Q: What does r2SCAN+rVV10 give for Nb3InBi in P4/nmm?
A: The mass density is 9.34 g/cm³, the E_hull (compound itself excluded from the hull) is 38 meV per atom, the cohesive energy per atom is 5.16 eV atom⁻¹ and the electronic density of states at the Fermi level N(E_F) is 0.62 per eV per atom.

Q: What does DFT (r2SCAN) give for the calcium yttrium antimonide Ca₃Y₂Sb₄ in P4₁?
A: The mean atomic volume is 30.0 A^3/atom.

Task: estimate the DFT (r2SCAN) result for intermetallic ScZrMn₃Co in Cmc2₁ (remark: the magnetic order is undecided).
Answer: magnetization M 0.42 Bohr magnetons per atom

Task: estimate the r2SCAN+rVV10 result for intermetallic ScCoBi₇ in P3.
Answer: maximum atomic magnetic moment μ_max 1.92 Bohr magnetons, volume magnetization μ_0M 0.08 T, magnitude of the spin polarisation of the Fermi-level density of states 22 % and magnetic energy difference ΔE = E_other − E_FM (lowest-energy other order) 166 meV per magnetic atom

Task: estimate the DFT (r2SCAN) result for Ti4MnGaAl2 in P4/mmm.
Answer: mean atomic volume 16.0 A^3/atom

Q: What does hybrid DFT (HSE06) give for the lithium lanthanum germanide Li₂La₂Ge₃ in Cmcm?
A: The computed band gap is 0.00 eV.

Task: estimate the r2SCAN+U result for the copper oxide CuO in P2₁/c.
Answer: magnetization M 0.00 Bohr magnetons per atom

Q: What does DFT (r2SCAN) give for the barium molybdenum nitride Ba₂MoN₂ in P1̄?
A: The E_f is -0.75 eV atom⁻¹.